SCAN predicts that YZrNb₂Ge₂ (No. 99) has a ΔEf of -0.73 eV/atom.
DFT (r2SCAN) predicts that CdAu₂Sn (No. 6) has a mean distance between the cadmium site and the 7 closest atoms of 2.932 angstrom.
DFT (r2SCAN) predicts that chalcopyrite zinc silicon nitride (P = 15 GPa) (remark: without LO-TO splitting) has a highest phonon wavenumber at q = 0 (without LO–TO splitting) of 963 1/cm.
r²SCAN+D3(BJ)-ATM+SOC predicts that BaLaZn₂Si₂ (No. 164) ((0001)-plane biaxial strain: -2%) has an atomic volume of 23.6 A^3/atom.
DFT-PBEsol gives TiNbMoSi (No. 99) a θD from elastic constants of 464.7 K.
GLLB-SC gives CdZn₂Se₃ (No. 156) (P = 1.5 GPa) a calculated lowest direct bandgap of 1.695 eV.
DFT (r2SCAN) predicts that WGa₂ (No. 166) has a crystal density of 10.84 g/cm^3, a mean nearest-neighbour distance of 2.482 angstrom, a lattice constant a of 3.858 angstrom, a c-axis length of 23.06 angstrom and a mean distance between the gallium site and the 3 closest atoms of 2.417 angstrom.
MACE-MPA-0 (machine-learned potential) gives Mg₂VO₄ (No. 12) an atomic volume of 11.9 A^3/atom.
hybrid DFT (HSE06) gives AcRhH₆ (No. 166) (remark: doubtful: it includes the strain energy of another functional's geometry) a ΔEf of -0.61 eV/atom.
CHGNet 0.3.0 (machine-learned potential) predicts that CrSnO4 (P213) has a speed of sound (longitudinal, polycrystalline) of 2.956 km/s, a shear sound speed (polycrystalline) of 1.292 km/s and a θD from elastic constants of 173.8 K.
DFT (r2SCAN) gives CsKAgSb (No. 11) ((001)-plane biaxial strain: -3.6%) a calculated VBM–CBM gap of 1.13 eV.
DFT-PBEsol gives Mg₃AlGaS₆ (No. 160) a wavenumber of the lowest-lying optical phonon at the Brillouin zone centre (negative if imaginary) of 36.05 1/cm.
DFT (LDA) gives ScCN₂F (No. 63) an effective mass of electrons of 0.51 m₀.
DFT-PBEsol gives HgZn₃Se₂Te₂ (No. 156) a ΔEf of -0.39 eV/atom.
DFT (r2SCAN) predicts that YHf₂N₃ (No. 164) (+2% axial strain in the [0001] direction) has a lattice constant a of 3.248 angstrom, a c-axis length of 8.247 angstrom, a crystal density of 10.76 g/cm^3, a mean nearest-neighbour distance of 2.284 angstrom, a distance from hafnium to the closest atom in its first coordination shell of 2.242 angstrom and a longest Hf bond length in the first coordination shell of 2.303 angstrom.
DFT-PBEsol predicts that TiAg (No. 123) has a wavenumber of the lowest-lying optical phonon at the Brillouin zone centre (negative if imaginary) of 164.5 1/cm.
DFT-PBEsol gives TiMoN₂ (No. 174) a near-Fermi-level density of states (DOS, window half-width ≈ 0.4 eV) of 0.192 states/eV per atom, a GH of 167.6 GPa, a Young's modulus E in the Hill approximation of 423.8 GPa, an elastic modulus C11 of 504.8 GPa, an elastic modulus C12 of 222.8 GPa and an elastic modulus C13 of 146.8 GPa.
DFT-PBEsol predicts that TaAsO (No. 14) has a ΔEf of -1.29 eV/atom.
DD-r²SCANH predicts that Ag3AlGa2O6 (C2/m) (-1% uniaxial strain along [001]) has a calculated lowest direct bandgap of 2.995 eV.
WC gives Hf₂PdAu (No. 225) a near-Fermi-level density of states (DOS, window half-width ≈ 0.2 eV) of 1.008 states/eV per atom and an average band velocity magnitude at EF of 4.372 10⁵ m/s.
r²SCAN+rVV10 gives MgBiSbF12 (P1) (-1.5% biaxial strain in the (001) plane) a strain energy of 1.216 meV atom⁻¹ and a half-trace of the in-plane stress tensor (compression negative) of -1.035 GPa.
DFT-PBEsol predicts that Zr₂AuZn (No. 139) has an electron-phonon resistivity at 300 K of 24.7 μΩ cm.
DD-r²SCANH predicts that YInGaAlN₄ (No. 6) has a calculated VBM–CBM gap of 2.66 eV.
MACE-MPA-0 (machine-learned potential) predicts that MgCdS₂ (No. 122) has a ΔEf of -1.03 eV/atom.